DFT results

Compound & Space group & System & Theory & Local moment on the europium atoms nearest the surface [μ_B] \\
\hline
EuBi$_2$O$_4$Br (001) surface & P4/mmm & top layer half a layer of Br, then Bi & r²SCAN & 6.00 \\